DFT results

IrCu8 (I4/mmm) by DFT-HSE06 -> DOS near EF (about ±0.2 eV) 0.284 states/eV per atom
CsKHgF6 (P3m1), on the lattice of CsRbHgF6 by mTASK -> theoretical electronic band gap 0.00 eV